First-principles data

formula, space group, system, theory, remark, result
OH-terminated α-cristobalite SiO2(101) with 4.9 single Si-OH groups per nm², -, "band of the scissor of OH2 bonded to La (one mode per cell) at the reacting site before the step La-O-H* + HfCl4 → La-O-HfCl3* + HCl (earlier: LaCp3 binds at O-H and loses Cp as CpH, then H2O replaces the grafted group's Cp with OH, releasing CpH (twice)), computational cell 1.6 nm² in area", PBEsol, "not checked against measurements; other bonds also changed, which the equation doesn't show", absolute IR intensity A per cell (E-field perpendicular to the surface) 28 km/mol
monoclinic hafnium oxide, No. 14, "pair made of C at the O position and Zr at the Hf position, charge -1, spin 1/2, on the O site with 4 Hf at a mean 2.20 Å, about C1 symmetry, nucleus: O with 4 Hf at 2.13 to 2.28 Å, 2.66 Å from the atom with the most spin", DD-PBE0 on HSE06 geometries, this charge is never the stable one, "isotropic hyperfine parameter a for ¹⁷O -8.63 MHz; axial component of the ¹⁷O hyperfine tensor, (A∥ − A_iso)/2 -4.69 MHz; nuclear quadrupole coupling constant of ¹⁷O -0.80 MHz; local spin population from Voronoi analysis 0.027 electrons"